Simulation summary

r2SCAN on r2SCAN+rVV10 geometries predicts that a free-standing (112) film of 6 cation layers cut from anatase (I41/amd) TiO2 (with 3 H2O taken up on each face per 29 Å² cell) (remark: not checked against measurements; these methods wrongly put other TiO2 phases below rutile) has an energy relative to the bulk rutile (P42/mnm) phase and free H2O at 0 K of -233.6 meV per cation and an energy of the crystal that it was cut from relative to the bulk rutile (P42/mnm) phase of -42.5 meV per cation.